Computed values

Q: What does r2SCAN+rVV10 give for one Ti atom on free-standing monolayer 1H-MoS2 with O in place of one S of the upper face (remark: this method missed its lab check; a lower state that displaces an atom of the sheet isn't counted)?
A: The depth of the deepest binding site below the free-atom energy (positive if bound) is 3.39 eV, the energy of the Ti atom at its global minimum site, bulk Ti as reference is 1.49 eV and the energy at the most stable site relative to an adatom on the pristine sheet is -0.95 eV.

Q: What does PBEsol give for Pca21-phase ZrO2 with tin on 6.25% of its cation sites and charge-uncompensated vacancies on 1.56% of its O sites (no applied stress, Zr30Sn2O63 quasirandom supercell (one configuration), homogeneous reversal via polar-spacer layer interchange) (remark: not checked against measurements)?
A: The polarisation switching barrier is 44.0 meV per formula unit, the total energy change on polarization reversal with the dopant configuration frozen is 20.4 meV per formula unit and the Ps = ΔP/2 along the c axis is 50.6 μC cm⁻².

Task: estimate the rev-vdW-DF2 result for an ordered monolayer of the carboxylic acid C13H26O2 (R-COOH → RCOO* + ½ H2, R = dodecyl) on pristine (0001) facet of Ru (grafting density 3.97 molecules/nm², 1 per simulation cell).
Answer: number of gauche defects in the tails 0 per cell, mean number of adsorbate–substrate bonds 2 per molecule and mean d(O_mol–Ru_surf) 2.10 angstrom

Task: estimate the r2SCAN + T-matrix and Boltzmann transport result for a H interstitial defect (H_i) in α-aluminum oxide (space group R-3c) ([defect] = 1×10²⁰ cm⁻³, q = +1, ignoring scattering from mobile carriers) (remark: this method missed its lab check on dopants that give free carriers; the defect's scattering is probably a little low).
Answer: in-plane (⊥ c) lattice thermal conductivity at 300 K 35.9 W/m-K and lattice thermal conductivity along the c axis at 300 K 37.2 W/m-K

Q: What does ωB97M-V/C-PCM//B3LYP-D4 with no outer waters and a literature proton hydration energy give for the aqueous half-reaction [RuF3(H2O)3]⁺ + e⁻ ⇌ [RuF3(H2O)3] (remark: the same calculation in ωB97M-V/SMD missed its lab check)?
A: The standard reduction potential vs. SHE is 1.71 V.

Task: estimate the PBEsol result for the 70°-misoriented asymmetric (1 -1 0)/(5 -1 -12) grain boundary in C11b-phase MoSi2 (remark: not checked against measurements).
Answer: interfacial energy of the grain boundary 1.73 J m⁻²

Task: estimate the r2SCAN result for an O atom (bonded to 2 In, 1 Ga and 1 Zn; 3.26 Å from the defect) at interstitial H (charge -1; as H on metal; nearest metals Zn at 1.7 Å, In at 1.9 Å, In at 2.6 Å, Zn at 2.7 Å and In at 3.0 Å) in amorphous mixed oxide of indium, gallium and zinc in the atomic proportions 2:1:1 (remark: not checked against measurements; a learned potential made the glass; usually not the lowest form at this charge; without the cell's charged background, about 0.2 eV higher per unit of positive charge; with the core hole its sign may differ).
Answer: initial-state O 1s core-level binding energy shift relative to the O average in the defect-free film 0.02 eV and O 1s binding energy shift without final-state effects, relative to the same atom in the absence of the defect -0.11 eV

Q: What does r2SCAN give for the C-Mg pair (C_Si–Mg_Si) in β-silicon nitride (space group P63/m) (charge -1, C1 symmetry, atom: the defect's C, with 3 N as neighbours) (remark: further local modes may be missing)?
A: The largest eigenvalue of the on-site force-constant matrix (all other atoms held fixed) is 63.3 eV/Å², the on-site force constant along the intermediate principal axis (all other atoms fixed) is 45.7 eV/Å² and the lowest eigenvalue of the single-atom Hessian (all other atoms frozen) is 17.8 eV/Å².

Q: What does ωB97M-V/SMD//B3LYP-D4 with no outer waters give for [WOF4(OH)]⁻ dissolved in water (six-coordinate octahedral, total spin 0)?
A: The highest occupied orbital eigenvalue εH is -11.890 eV, the E_LUMO (possibly a diffuse state) is -0.268 eV, the solvation free energy (continuum model) is -227.3 kJ mol⁻¹ and the molecular dipole moment referenced to the center of mass is 3.23 D.

Q: What does r2SCAN + transition-state theory with r2SCAN vibrations give for a single Ru vacancy on Al-terminated RuAl(100) (CsCl type) (unreconstructed surface, lowest-energy termination) (remark: this method missed its lab check on pure metals' adatoms; uses lower magnetic states in which it wasn't relaxed)?
A: The log₁₀(Dd / cm² s⁻¹) at 300 °C is -24.2, the log10 of the surface mass-transport diffusivity δD (cm³/s) at 100 °C, stoichiometric crystal is -64.2, the log10 of the surface mass-transport diffusivity δD (cm³/s) at 300 °C, stoichiometric crystal is -44.6 and the log10 of the surface mass-transport diffusivity δD (cm³/s) at 400 °C, stoichiometric crystal is -39.2.

Task: estimate the r2SCAN with HSE06 band edges result for Ta incorporated on the B sublattice (Ta_B) in cubic boron nitride.
Answer: most positive stable charge 2 e and lowest stable charge state 0.00 e

Task: estimate the PBEsol ΔSCF on r2SCAN+rVV10 geometries result for a surface O atom (bonded to H and Si, and to Al of the adsorbate; donating an H bond to O; 0.1 Å below the adsorbate-free surface's top heavy atom) beside intact adsorbed AlMe3 on am-SiO2 with a surface OH concentration of 4.1 per nm² (at a coverage of 0.69/nm²) (remark: its lab check passed, but had no case like this; one small patch, and a learned potential made the glass; the surface is metastable, as it has a lower form; at best metastable, as a reacted form is lower).
Answer: O 1s core ionization energy (relative to the vacuum level of the surface with no adsorbate, calibrated using one experimental peak) 538.67 eV and EB(O 1s) − EB(substrate O 1s) 0.51 eV

Q: What does r2SCAN with a full core hole give for an O atom (neighbours Ga at 1.81 Å (which has 3 O), Ga at 1.90 Å (4 O), Zn at 2.09 Å (4 O); 2.7 Å from the defect) at an O vacancy (charge +2; the missing O was bonded to 2 Ga and 1 Zn; nearest metals Ga at 2.3 Å, Zn at 2.7 Å, Ga at 3.2 Å, Ga at 3.4 Å and Zn at 3.5 Å) in amorphous mixed oxide of indium, gallium and zinc in the atomic proportions 1:3:2 (broadening of 1 eV, energy axis shifted so the ZnO peak matches experiment) (remark: such values missed their lab check; a learned potential made the glass)?
A: The O K-edge absorption onset at a cross section of 0.25 Mb is 531.46 eV, the centroid energy of the O K-edge absorption spectrum between 528 and 548 eV is 538.24 eV, the 1st peak energy in O K-XANES (of 3 peaks) is 535.3 eV, the energy of the 2nd of 3 maxima in the oxygen K-edge X-ray absorption spectrum is 537.2 eV and the hν at O K-edge XAS peak 3 of 3 is 545.1 eV.

Q: What does optB88-vdW//r2SCAN+rVV10 give for the reaction SiMe3(NHSiMe3) → hmds* + H* (by N-H scission; SiMe3(NHSiMe3) = hexamethyldisilazane) on clean (110) surface of tungsten (1.13 nm² surface unit cell) (remark: not checked against measurements)?
A: The ΔE_rxn (separated reactants → adsorbed products, surface annealed) is -1.27 eV.

Q: What does LAK on r2SCAN geometries give for an H atom (neighbours Zn at 1.54 Å (which has 3 O), In at 2.31 Å (6 O); nearest O at 2.47 and 2.55 Å) at an O vacancy holding one H (charge 0; as H on metal; the missing O was bonded to 2 In and 1 Zn; nearest metals In at 1.8 Å, In at 1.9 Å, Zn at 2.2 Å, Zn at 2.5 Å and In at 3.5 Å) in underdense amorphous InGaZnO4 of density 5.24 g/cm³ (remark: not checked against measurements; a learned potential made the glass; this form is never the stable one in HSE06)?
A: The isotropic part of the ¹H hyperfine tensor is 8 MHz, the ¹H hyperfine coupling tensor principal component (smallest in magnitude) is 7.1 MHz, the ¹H hyperfine coupling tensor principal component (intermediate in magnitude) is 7.5 MHz and the principal ¹H hyperfine coupling constant of greatest magnitude is 9.3 MHz.

Q: What does r2SCAN+rVV10 give for a surface O atom (bonded to 3 Hf, and to B of the adsorbate; 1.0 Å below the adsorbate-free surface's top heavy atom) beside intact adsorbed BF3 on hydroxylated m-HfO2(-111) with terminal and bridging OH coverages of 2.3 and 2.3 nm⁻² (at a coverage of 0.76/nm²)?
A: The shortest O–Hf bond length is 2.11 angstrom, the maximum O–Hf bond length is 2.45 angstrom and the r(O_surf–B_ads) is 1.45 angstrom.

Q: What does PBE0-D3(BJ)/SMD//B3LYP-D4 give for hydrolytic Si–N scission by liquid H2O in a Si(NHSiH3)(OH)2-NHSiH3 cluster representing silicon nitride (associative pathway in pure water, 3 extra explicit H2O) (remark: this method missed its lab check; ωB97M-V's Si-N barriers are far below those from measured etch rates)?
A: The ΔG‡ at 25 °C (maximum rise in G from the reactants or any prior minimum) is 86.2 kJ mol⁻¹ and the log₁₀(k_TST/s⁻¹) per bond (pure H₂O, 25 °C) is -2.3.

Q: What does transition-state theory on r2SCAN+rVV10 give for one NH3 molecule in amorphous Si4O5N2 network (at one supercell's bottleneck, ringed by 6 Si, 1 N and 5 O atoms and centred 1.67 Å from the nearest atom of the empty host, with a closest H–O contact of 1.78 Å) (remark: not checked against measurements; a learned potential made the glass; uncertain by an order of magnitude or more; a real film may be far more permeable)?
A: The log₁₀[P/(mol m⁻¹ s⁻¹ Pa⁻¹)] (that cell, dilute gas, 200 °C) is -27.0, the log₁₀[P/(mol m⁻¹ s⁻¹ Pa⁻¹)] (that cell, dilute gas, 400 °C) is -23.6 and the log₁₀[P/(mol m⁻¹ s⁻¹ Pa⁻¹)] (that cell, dilute gas, 900 °C) is -20.1.

Q: What does B2GP-PLYP-D3(BJ)//ωB97X-D3(BJ) give for the gas-phase dissociative electron attachment e⁻ + WOCl4(PMe3) → WCl4(PMe3) + O⁻ (remark: not checked against measurements)?
A: The thermodynamic threshold (T = 0 K) is 4.51 eV.

Q: What does HISS give for an intact O2 molecule in the interstitial space of amorphous In–Ga–Zn oxide (In/Ga/Zn = 2/3/1) (site by a void, relaxed structure for q = 0: triplet O2, zero metal coordination on each O) (remark: a learned potential made the glass; not checked against measurements, and a related check on crystals missed; one site in one model)?
A: The transition level (0/2-) below Ec is 1.25 eV, the acceptor level (0/-) below Ec is 0.82 eV and the double acceptor level (-/2-) below Ec is 1.68 eV.

Q: What does r2SCAN+rVV10//rev-vdW-DF2 give for Al(N(CH3)2)Cp adsorbed on Al/Ni-terminated NiAl(110) (remark: the same calculation in rev-vdW-DF2 missed its lab check)?
A: The formation energy relative to Al(s), CH4(g), NH3(g) and H2(g) is 6.25 eV.

Q: What does PBEsol on r2SCAN geometries give for the intrinsic stacking fault on (111) in Ir (space group Fm-3m) (under 2% compressive biaxial strain in the plane) (remark: not checked against measurements)?
A: The fault energy per unit area is 401 mJ/m².

Task: estimate the HSE06 on r2SCAN geometries result for an O atom (bonded to 3 Ga; 3.21 Å from the defect) at interstitial H (charge -1; as a hydroxyl; nearest metals Ga at 2.4 Å, Ga at 2.5 Å, Ga at 2.5 Å, Ga at 2.6 Å and Ga at 2.9 Å) in amorphous form of Ga2O3 (remark: such values missed their lab check; a learned potential made the glass; metals trap two of the electrons, and in HSE06 such forms are almost never as stable as charge +1).
Answer: NQCC C_Q for ¹⁷O 5.28 MHz

Task: estimate the HISS result for V_O near the interfaces of a Hf0.5Zr0.5O2/SiO2 bilayer on Si(001) (0.8 Å into the amorphous SiO2 from interface 3, the second interface of SiO2 with Hf0.5Zr0.5O2, at a site bonded to 1 Hf + 1 Si + 1 Zr) (remark: one site in one model; one charge is only metastable; the defect moves or rebonds away from this site; not converged with the cell's size; the same calculation in HSE06 missed its lab check).
Answer: ε(+1/0) − E_VBM, Si -0.48 eV